Computed values

Q: What does r²SCAN give for trigonal ordered SnZnSe1.75Te0.25 in P3m1?
A: The mean atomic volume is 30 Å³ per atom.

Q: What does rev-vdW-DF2 give for Hf5S2Se6Te2 in P3m1 (+1.2% biaxial strain in the (0001) plane)?
A: The mean atomic volume is 26 Å³ per atom.

Task: estimate the r2SCAN+rVV10 result for monoclinic Si4H8N2S2 in C2/c.
Answer: mean atomic volume 14 Å³ per atom

Q: What does EAM (force field) give for tetragonal Au4Zr in I4/m?
A: The mean atomic volume is 19 Å³ per atom.

Task: estimate the r²SCAN result for tetragonal Al2Co2Ir2CuHf in P-4m2 ((001) biaxial strain, ε = -1.5%).
Answer: mean atomic volume 13 Å³ per atom

Q: What does GGA-PBEsol give for Ni3AgSn3 in Cm?
A: The mean atomic volume is 17 Å³ per atom.

Q: What does BEEF-vdW give for monoclinic FeLaMg in C2/m (P = 2 GPa)?
A: The mean atomic volume is 23 Å³ per atom.

Task: estimate the GGA-PBEsol result for monoclinic NiLaBaAsO6 in Cm.
Answer: mean atomic volume 12 Å³ per atom